Computed values

We ran r2SCAN+rVV10 on tetragonal CaAg$_2$S$_2$ (space group #92) and found that its crystal density is 5.24 g/cm3 and its E$_{coh}$ is 3.96 eV per atom. We ran r2SCAN+rVV10 on tetragonal Ba$_5$Bi$_3$F (space group #140) and found that its magnetic moment per atom is 0.00 Bohr magnetons per atom. When monoclinic Nb$_2$VC$_2$ (space group #12) is calculated with r2SCAN, the intrinsic coherence length ξ$_0$ from r²SCAN is 1477 nm, the clean-limit London penetration depth (r2SCAN) is 60 nm, the r2SCAN product λ⟨ω²⟩ of EPC constant and mean square phonon frequency is 657 meV² and the logarithmic moment ω$_{log}$ of the Eliashberg spectral function at the r2SCAN level is 30.1 meV. When ilmenite-type MnGeO$_3$ is calculated with r2SCAN with the gap of HSE06, with independent particles, the film k at 248 nm is 0.18 and the thin-film refractive index (n) at λ = 248 nm is 2.31.